Crystal  Symmetry  System  Method  Remark  Lowest stable charge [e]
monoclinic Al₇BN₈  Cm  substitutional Gd on the B site (Gd_B), ordered phase of the alloy  r2SCAN with HSE06 band edges  the carriers may be the host's own; a further charge may be stable  0.00